First-principles data

We ran LAK on r2SCAN geometries on an In atom (bonded to 5 O; to 6 O without the defect; 2.13 Å from the defect) at an O vacancy holding one H (charge -1; as H on metal; the missing O was bonded to 1 In, 1 Ga and 2 Zn; nearest metals In at 1.4 Å, In at 2.1 Å, In at 2.1 Å, Zn at 3.0 Å and Ga at 3.4 Å) in amorphous multicomponent oxide with In, Ga and Zn cations in a mole ratio of 4:2:3 (remark: such values missed their lab check, which had only other elements; a learned potential made the glass; metals trap two of the electrons, and in HSE06 such forms are almost never as stable as charge +1; the sign means little, as η is near 1) and found that its quadrupole coupling C_Q of ¹¹⁵In is 245 MHz. When an In atom (bonded to 5 O; to 6 O without the defect; 3.45 Å from the defect) at an O vacancy (charge 0; the missing O was bonded to 1 In, 1 Ga and 1 Zn; nearest metals Zn at 1.5 Å, Ga at 1.7 Å, In at 2.7 Å, Zn at 3.2 Å and Zn at 3.4 Å) in amorphous In-Ga-Zn oxide (In:Ga:Zn = 5:1:6) is calculated with LAK on r2SCAN geometries (remark: such values missed their lab check, which had only other elements; a learned potential made the glass; it may ionize in a larger cell; the sign means little, as η is near 1), the quadrupole coupling C_Q of ¹¹⁵In is 204 MHz. We ran r2SCAN meta-GGA on an In atom (bonded to 5 O; 2.20 Å from the defect) at an O vacancy (charge +2; the missing O was bonded to 2 In and 2 Zn; nearest metals Zn at 2.0 Å, In at 2.2 Å, In at 2.5 Å, Zn at 2.6 Å and Ga at 3.1 Å) in InGaZnO4 (amorphous) (remark: such values missed their lab check, which had only other elements; a learned potential made the glass; includes a lasting rearrangement of the glass) and found that its quadrupole coupling C_Q of ¹¹⁵In is 270 MHz and its field-gradient asymmetry η is 0.61. When an In atom (with a share of the trapped electrons; neighbours O at 2.16, 2.34, 2.40 and 2.64 Å; nearest metal Ga at 2.94 Å; 2.52 Å from the defect) at an O vacancy holding one H (charge -1; as H on metal; the missing O was bonded to 1 In and 2 Ga; nearest metals Ga at 1.9 Å, In at 2.5 Å, Ga at 2.7 Å, In at 3.0 Å and In at 3.6 Å) in amorphous In-Ga-Zn oxide (In:Ga:Zn = 1:2:1) is calculated with LAK on r2SCAN geometries (remark: such values missed their lab check, which had only other elements; a learned potential made the glass; metals trap two of the electrons, and in HSE06 such forms are almost never as stable as charge +1; includes a lasting rearrangement of the glass), the quadrupole coupling C_Q of ¹¹⁵In is -395 MHz and the field-gradient asymmetry η is 0.51. We ran LAK on r2SCAN geometries on an In atom (bonded to 5 O; 3.30 Å from the defect) at interstitial H (charge +1; as a hydroxyl; nearest metals Zn at 2.3 Å, Ga at 2.4 Å, Zn at 2.7 Å, In at 2.8 Å and Ga at 2.9 Å) in amorphous multicomponent oxide with In, Ga and Zn cations in a mole ratio of 3:1:2 (remark: such values missed their lab check, which had only other elements; a learned potential made the glass) and found that its quadrupole coupling C_Q of ¹¹⁵In is -284 MHz. We ran r2SCAN meta-GGA on an In atom (neighbours O at 2.12, 2.15, 2.30, 2.33, 2.39 and 2.54 Å; H at 1.84 Å; nearest metal In at 3.14 Å; 1.84 Å from the defect) at an O vacancy holding two H (charge 0; as two H on metals; the missing O was bonded to 4 In; nearest metals In at 2.0 Å, In at 2.2 Å, In at 2.3 Å, In at 2.6 Å and In at 3.7 Å) in amorphous In2O3 (remark: such values missed their lab check, which had only other elements; a learned potential made the glass) and found that its quadrupole coupling C_Q of ¹¹⁵In is 228 MHz and its field-gradient asymmetry η is 0.84. We ran r2SCAN meta-GGA on an In atom (bonded to 5 O; 2.82 Å from the defect) at an O vacancy (charge +2; the missing O was bonded to 4 In; nearest metals In at 2.1 Å, In at 2.2 Å, In at 2.4 Å, In at 2.8 Å and In at 3.6 Å) in amorphous InZnO_x (In/Zn = 5/1) (remark: such values missed their lab check, which had only other elements; a learned potential made the glass; the sign means little, as η is near 1) and found that its quadrupole coupling C_Q of ¹¹⁵In is -83 MHz and its field-gradient asymmetry η is 0.98. We ran r2SCAN meta-GGA on an In atom (bonded to 6 O at 2.09 to 2.48 Å) in amorphous multicomponent oxide with In, Ga and Zn cations in a mole ratio of 4:1:1 (non-defective cell, melt-quench realization 3) (remark: such values missed their lab check, which had only other elements; a learned potential made the glass) and found that its quadrupole coupling C_Q of ¹¹⁵In is 279 MHz and its field-gradient asymmetry η is 0.81. We ran LAK on r2SCAN geometries on an In atom (bonded to 6 O at 2.13 to 2.30 Å) in amorphous multicomponent oxide with In, Ga and Zn cations in a mole ratio of 10:1:1 (non-defective cell, melt-quench realization 3) (remark: such values missed their lab check, which had only other elements; a learned potential made the glass) and found that its quadrupole coupling C_Q of ¹¹⁵In is 161 MHz. We ran LAK on r2SCAN geometries on an In atom (bonded to 5 O; 3.51 Å from the defect) at interstitial H (charge -1; as a hydroxyl; nearest metals In at 2.4 Å, In at 2.6 Å, In at 2.6 Å, Ga at 2.7 Å and In at 3.0 Å) in amorphous multicomponent oxide with In, Ga and Zn cations in a mole ratio of 5:1:3 (remark: such values missed their lab check, which had only other elements; a learned potential made the glass; the structure isn't a minimum in HSE06; it may ionize in a larger cell; metals trap two of the electrons, and in HSE06 such forms are almost never as stable as charge +1) and found that its quadrupole coupling C_Q of ¹¹⁵In is -202 MHz. We ran r2SCAN meta-GGA on an In atom (bonded to 5 O; to 6 O without the defect; 2.56 Å from the defect) at an O vacancy (charge 0; the missing O was bonded to 4 In; nearest metals In at 1.9 Å, In at 2.0 Å, In at 2.6 Å, In at 2.6 Å and In at 3.6 Å) in amorphous multicomponent oxide with In, Ga and Zn cations in a mole ratio of 3:1:1 (remark: such values missed their lab check, which had only other elements; a learned potential made the glass) and found that its quadrupole coupling C_Q of ¹¹⁵In is 227 MHz and its field-gradient asymmetry η is 0.39. We ran r2SCAN meta-GGA on an In atom (bonded to 5 O; to 6 O without the defect; 2.69 Å from the defect) at an O vacancy holding one H (charge +1; as H on metal; the missing O was bonded to 3 In and 1 Zn; nearest metals Zn at 2.0 Å, In at 2.1 Å, In at 2.2 Å, In at 2.7 Å and Zn at 2.8 Å) in amorphous InZnO_x (In/Zn = 1/3) (remark: such values missed their lab check, which had only other elements; a learned potential made the glass) and found that its quadrupole coupling C_Q of ¹¹⁵In is 160 MHz and its field-gradient asymmetry η is 0.29. We ran r2SCAN meta-GGA on an In atom (bonded to 5 O; 3.35 Å from the defect) at interstitial H (charge -1; as H on metal; nearest metals Ga at 1.5 Å, Ga at 2.8 Å, Ga at 3.1 Å, Ga at 3.3 Å and In at 3.4 Å) in amorphous InGaO_x (In/Ga = 1/5) (remark: such values missed their lab check, which had only other elements; a learned potential made the glass; usually not the lowest form at this charge) and found that its quadrupole coupling C_Q of ¹¹⁵In is -306 MHz and its field-gradient asymmetry η is 0.49. When an In atom (bonded to 4 O at 2.05 to 2.12 Å) in amorphous multicomponent oxide with In, Ga and Zn cations in a mole ratio of 2:1:1 (non-defective cell, melt-quench realization 5) is calculated with r2SCAN with semicore states (remark: such values missed their lab check, which had only other elements; a learned potential made the glass), the quadrupole coupling C_Q of ¹¹⁵In is -360 MHz. We ran r2SCAN meta-GGA on an In atom (bonded to 6 O at 2.09 to 2.21 Å) in amorphous In-Ga-Zn oxide (In:Ga:Zn = 3:2:1) (defect-free, quenched sample 1) (remark: such values missed their lab check, which had only other elements; a learned potential made the glass; the sign means little, as η is near 1) and found that its quadrupole coupling C_Q of ¹¹⁵In is -85 MHz and its field-gradient asymmetry η is 0.98. We ran r2SCAN meta-GGA on an In atom (bonded to 6 O at 2.10 to 2.35 Å) in amorphous multicomponent oxide with In, Ga and Zn cations in a mole ratio of 2:2:1 (non-defective cell, melt-quench realization 1) (remark: such values missed their lab check, which had only other elements; a learned potential made the glass; the sign means little, as η is near 1) and found that its quadrupole coupling C_Q of ¹¹⁵In is 133 MHz and its field-gradient asymmetry η is 1. We ran r2SCAN meta-GGA on an In atom (bonded to 6 O; 3.49 Å from the defect) at interstitial H (charge -1; as a hydroxyl; nearest metals In at 2.6 Å, Zn at 2.6 Å, In at 2.6 Å, Zn at 2.7 Å and In at 2.9 Å) in amorphous InZnO_x (In/Zn = 1/1) (remark: such values missed their lab check, which had only other elements; a learned potential made the glass; it may ionize in a larger cell; metals trap two of the electrons, and in HSE06 such forms are almost never as stable as charge +1) and found that its quadrupole coupling C_Q of ¹¹⁵In is 202 MHz and its field-gradient asymmetry η is 0.45. We ran r2SCAN meta-GGA on an In atom (bonded to 5 O; 3.27 Å from the defect) at an O vacancy holding one H (charge +1; as H on metal; the missing O was bonded to 3 In; nearest metals In at 2.1 Å, In at 2.1 Å, In at 2.6 Å, In at 3.3 Å and Zn at 3.5 Å) in amorphous multicomponent oxide with In, Ga and Zn cations in a mole ratio of 2:1:2 (remark: such values missed their lab check, which had only other elements; a learned potential made the glass) and found that its quadrupole coupling C_Q of ¹¹⁵In is 176 MHz and its field-gradient asymmetry η is 0.38. We ran LAK on r2SCAN geometries on an In atom (bonded to 6 O at 2.06 to 2.27 Å) in amorphous InZnO_x (In/Zn = 1/5) (non-defective cell, melt-quench realization 1) (remark: such values missed their lab check, which had only other elements; a learned potential made the glass) and found that its quadrupole coupling C_Q of ¹¹⁵In is -187 MHz. When an In atom (bonded to 4 O; to 5 O without the defect; 2.61 Å from the defect) at an O vacancy (charge 0; the missing O was bonded to 2 In and 1 Ga; nearest metals Ga at 1.6 Å, In at 2.2 Å, In at 2.6 Å, Ga at 3.0 Å and In at 3.6 Å) in amorphous InGaO_x (In/Ga = 3/1) is calculated with LAK on r2SCAN geometries (remark: such values missed their lab check, which had only other elements; a learned potential made the glass), the quadrupole coupling C_Q of ¹¹⁵In is -319 MHz.